| Crystal | System | Functional | Remark | EA [eV] | experiment |
|---|---|---|---|---|---|
| shcherbinaite (O5V2) | (100) surface plane, d_slab = 3.5 Å | r²SCAN | - | 5.2 | O5V2 (Pmmn): electron affinity 6.46 eV |
| GaIn2Se2Te | neutral Va_Ga defect (next to 1 In, 2 Se and 1 Te) in a sheet, cell size N_atoms = 36 | HSEsol | doubtful | 5.7 | - |